DFT results

orthorhombic ordered Hf3Al0.5In0.5P [No. 38] by r2SCAN+SOC => theoretical energy gap 0.00 eV
orthorhombic LaInO3 by r2SCAN0 => theoretical energy gap 5.51 eV
rhombohedral SrIrZn2(10-10) surface [No. 166], 9.9 Å film by HSE06 => theoretical energy gap 0.00 eV
orthorhombic MgPtPd4(010) surface [No. 65], 17.4 Å film by HISS => theoretical energy gap 0.00 eV